We ran r2SCAN+rVV10 with HSE06 band edges on a Pd2Si(10-10) [P-62m]/TcP3(100) [Pnma] stack (remark: this method failed a lab check: a barrier's change between two metals on one substrate) and found that its electron barrier is 0.37 eV and its hole barrier is 0.58 eV.
When the crystalline Mo/amorphous HfO2 interface, interfacial oxygen 7 nm⁻² is calculated with DFT-r2SCAN (remark: a learned potential made the glass; this method failed its lab check), the effective work function is 4.502 eV.
We ran r2SCAN+rVV10 with HSE06 band edges on Cmc21 Ag2GeS3(100) on Pm-3m Ca3PN(110) and found that its valence offset (film less substrate) is -1.40 eV and its conduction offset (film less substrate) is -1.40 eV.
We ran r2SCAN+rVV10 with HSE06 band edges on C2/m Ni3Sn4(100) on R-3m YOF(0001) (remark: this method failed a lab check: a barrier's change between two metals on one substrate) and found that its electron barrier is 2.56 eV and its hole barrier is 4.10 eV.
When Fm-3m K2S(111) on R-3 CaSnF6(01-12) is calculated with r2SCAN+rVV10 with HSE06 band edges, the valence offset (film less substrate) is 7.34 eV and the conduction offset (film less substrate) is 2.72 eV.
When the InAs/Mg0.75Cd0.25Se heterojunction on a (110) GaSb substrate is calculated with HSE06 + spin-orbit coupling (remark: this method failed a lab check: barrier for electrons), the electron barrier from the first layer into the second is 0.916 eV.
When PtSi on Si(110), with segregated In is calculated with r2SCAN with HSE06 band edges (remark: this method failed its lab check), the electron barrier is 0.66 eV and the hole barrier is 0.46 eV.
We ran r2SCAN+rVV10 with HSE06 band edges on a MoO2(010) [P2_1/c]/Al2O3(0001) [R-3c] stack (remark: this method failed a lab check: a barrier's change between two metals on one substrate) and found that its electron barrier is 6.60 eV and its hole barrier is 1.59 eV.